First-principles data

## a free-standing (001) film of 10 cation layers cut from rutile (P42/mnm) TiO2, 2×2 cell, with 8 HF taken up on each face per 84 Å² cell
r2SCAN+rVV10 results
remark: not checked against measurements; sensitive to the arrangement of H
mean cation q_Bader (cation layer 7 from the higher-E_vac face): 2.37 e
mean cation q_Bader (cation layer 8 from the higher-E_vac face): 2.36 e
mean cation q_Bader (cation layer 9 from the higher-E_vac face): 2.38 e
mean cation q_Bader (cation layer 10 from the higher-E_vac face): 2.40 e

## substrate-free Hf0.5Zr0.5O2 film with a thickness of 10 cation layers, cut parallel to the (111) plane of the polar Pca21 crystal, polarization along the c axis, alternating Hf/Zr layers, OH⁻ added to the positive side and H⁺ to the negative side, 1 of each per 45 Å² surface cell
r2SCAN+rVV10 results
remark: not checked against measurements
average cation Bader charge in cation layer 7 (counted from the positive polar surface): 2.67 e
average cation Bader charge in cation layer 8 (counted from the positive polar surface): 2.67 e
average cation Bader charge in cation layer 9 (counted from the positive polar surface): 2.68 e
average cation Bader charge in cation layer 10 (counted from the positive polar surface): 2.65 e